Simulation summary

When an O vacancy (charge +1; the missing O was bonded to 1 In, 1 Ga and 2 Zn; nearest metals In at 1.7 Å, Ga at 2.0 Å, Zn at 2.3 Å, Zn at 2.6 Å and Ga at 3.5 Å) in a-InGaZnO4 model prepared by cooling at 3 K/ps is calculated with LAK on r2SCAN geometries (remark: not checked against measurements; a learned potential made the glass; this form is never the stable one in HSE06), the standard deviation of the full EPR spectrum due to In, Ga and H hyperfine splittings is 681.7 mT, the standard deviation σ of the entire In, Ga and H hyperfine pattern in ESR after removing the nucleus with the largest contribution is 6.0 mT and the PR_spin (fraction of cell, ≈170 atoms) is 0.027.
When randomly placed interstitial H atoms in Mo (Im-3m) (3.0 per 100 lattice sites) is calculated with DFT-PBEsol, the mass density is 10.4 g/cm3 and the volume change relative to the perfect crystal with the same number of lattice sites (uncertainty at least 0.5 percentage points) is 0.6 %.
We ran r2SCAN ΔSCF on r2SCAN+rVV10 geometries on a surface Ru atom (bonded to H and 9 Ru; 1.2 Å below the adsorbate-free surface's top heavy atom; one of 2 alike) beside intact adsorbed SiMe2(NMe2)2 on Ru(0001) surface with a 1/4 ML p(2×2) oxygen adlayer in hcp hollow sites (adsorbed at an areal density of 0.99/nm²) (remark: its lab check passed, but had no case like this) and found that its Ru 3d5/2 binding energy (referenced to the Fermi level, calibrated to one measured line) is 279.56 eV, its XPS chemical shift of Ru 3d5/2 from the substrate component is -0.44 eV, its initial-state contribution to the Ru 3d5/2 core-level shift relative to the substrate peak is -0.41 eV and its Ru 3d5/2 final-state shift vs. the substrate line is -0.03 eV.
When a freestanding Hf0.5Zr0.5O2 membrane with (010) faces and 6 cation layers, derived from the monoclinic P21/c polymorph (hafnium and zirconium occupying alternate planes, 4 H2O added to each face of the 27 Å² cell) is calculated with HSE06 on r2SCAN+rVV10 geometries (remark: the same calculation in r2SCAN+rVV10 missed its lab check), the surface energy per unit area (mean of both faces, relative to the crystal and free H2O at 0 K) is -0.8 J/m^2 and the total-energy change on adsorption per H2O added to the pristine slab (negative if stabilizing) is -0.876 eV.
We ran r2SCAN+rVV10//rev-vdW-DF2 on the heterogeneous reaction IrH(CO)4(gas) + 2 O2(gas) → Ir(solid) + 4 CO2(gas) + 1/2 H2(gas) (remark: this method missed its lab check, putting depositions too far uphill) and found that its electronic energy change of the reaction, ΔE is -10.13 eV, its thermodynamic driving force as ΔG of reaction at 200 °C, each gas at 1 bar is -10.54 eV, its thermodynamic driving force as ΔG of reaction at 300 °C, each gas at 1 bar is -10.65 eV and its thermodynamic driving force as ΔG of reaction at 400 °C, each gas at 1 bar is -10.75 eV.
When P_Si-H_i in β-silicon nitride (#176) (+1 charge state, S = 1/2, symmetry close to C1) is calculated with PBEsol on HSE06 geometries (remark: this charge is never the stable one), the N↑ − N↓ summed over all H atoms is 0.77 electrons, the N↑ − N↓ summed over all N atoms is 0.22 electrons, the N↑ − N↓ summed over all P atoms is 0.00 electrons and the N↑ − N↓ summed over all Si atoms is 0.01 electrons.
When the reaction SiH2OCH(CH2N(CH3)2)(CH3)* → dmap* + SiH2* on Ni/Si-terminated NiSi(010) (axes b < a < c) (dmap: 1-dimethylamino-2-propoxide) is calculated with rev-vdW-DF2 (remark: this method missed its lab check), the forward activation barrier from the adsorbed reactant is 0.04 eV.
We ran DFT-HSE06 on C_O in ferroelectric orthorhombic hafnium oxide (charge -1, spin 1/2, on the O site with 4 Hf at a mean 2.18 Å, about C1 symmetry, nucleus: Hf with 6 O at 2.05 to 2.26 Å and 1 C at 2.13 Å, 2.13 Å from the atom with the most spin) (remark: the electron may be partly the host's own; the isotropic part lacks core polarization) and found that its hafnium-177 hyperfine interaction tensor eigenvalue closest to zero is 3.59 MHz, its hafnium-177 hyperfine interaction tensor eigenvalue with the middle absolute value is 4.46 MHz and its largest-magnitude principal value of the ¹⁷⁷Hf hyperfine tensor is 12.2 MHz.
When the gas-phase reaction [NbCl5]2 → 2 NbCl5 is calculated with a collision-limit estimate on ωB97M-V//PBE0-D3(BJ) (remark: not checked against measurements; at the collision or kT/h limit), the log10(k∞,max/s⁻¹) at 300 °C is 13.1.
When B2 RuAl (Pm-3m) ((001) top surface, current along [100], single crystal with fully diffuse surfaces) is calculated with r2SCAN + a Boltzmann size-effect model (remark: not checked against measurements; its bulk resistivity comes from a calculation that missed its lab check), the 295 K resistivity of a square nanowire, 5 nm × 5 nm cross-section is 14.3 uOhm cm, the 295 K resistivity of a square nanowire, 10 nm × 10 nm cross-section is 10.4 uOhm cm and the 295 K resistivity of a square nanowire, 20 nm × 20 nm cross-section is 8.49 uOhm cm.
When a C atom (bonded to 2 H and 2 C; C-C 1.52 Å) of intact adsorbed BuPO3H2 on dried amorphous SiO2, with strained, exposed Si and 1.4 free OH per nm² (coverage 0.69 per nm²) is calculated with r2SCAN on r2SCAN+rVV10 geometries (remark: one small patch, and a learned potential made the glass; the surface is metastable, as it has a lower form; at best metastable, as a reacted form is lower), the atoms-in-molecules (AIM) charge on C in the ground state is 0.12 e, the net Bader charge of the core-ionized carbon atom, core-hole charge included is -1.07 e and the Bader electrons gained by the adsorbate upon core-hole creation (overestimates the charge transfer) is 0.05.
When C_O-C_O in bixbyite indium oxide (#206) (lowest-energy structure taken separately for each charge) is calculated with DFT-HSE06 (remark: not checked against measurements), the shift of the defect formation energy on -1.5% hydrostatic volume change, q = +2, Fermi level pinned at the valence band maximum is 170 meV, the shift of the defect formation energy on +1.5% hydrostatic volume change, q = +2, Fermi level pinned at the valence band maximum is -172 meV, the strain-induced change in formation energy of the defect in charge state +2 with the Fermi level at the valence band maximum, most favourable orientation, (001) biaxial strain of -2% is 70 meV, the strain-induced change in formation energy of the defect in charge state +2 with the Fermi level at the valence band maximum, most favourable orientation, (001) biaxial strain of +2% is -364 meV, the strain-induced shift in formation energy for the lowest-energy defect orientation, uniaxial stress along [110], -1% strain, q = +2, EF = E_VBM is -24 meV and the strain-induced shift in formation energy for the lowest-energy defect orientation, uniaxial stress along [110], +1% strain, q = +2, EF = E_VBM is -65 meV.